{"compound": "CuAu₅Se₃", "space_group": "P2₁/m, #11", "method": "r2SCAN+rVV10", "density [g/cm³]": 10.27, "energy above competing phases [meV/atom]": 103, "cohesive energy [eV/atom]": 3.46, "states at Fermi level [per eV per atom]": 0.01}
{"compound": "Au₄Bi₂S", "space_group": "Cmcm, #63", "method": "r2SCAN+rVV10", "density [g/cm³]": 13.22, "energy above competing phases [meV/atom]": 125, "cohesive energy [eV/atom]": 3.33, "states at Fermi level [per eV per atom]": 0.34}
{"compound": "ZrAu2Al2", "space_group": "F-43m", "method": "DFT-r2SCAN", "density [g/cm³]": 10.11, "energy above competing phases [meV/atom]": 136, "cohesive energy [eV/atom]": 4.41, "states at Fermi level [per eV per atom]": 0.24}
{"compound": "GeTeS₄", "space_group": "P1, #1", "method": "r2SCAN+rVV10", "density [g/cm³]": 3.19, "energy above competing phases [meV/atom]": 80, "cohesive energy [eV/atom]": 3.26}